Computed values

Within RPBE on rescaled r2SCAN geometries, a free-standing 1.75 nm thick (110) film of HfN [Fm3̄m] (thickness of 11 atomic planes) (remark: this method missed its lab check on elements' work functions) is found to have a work function of 3.66 eV.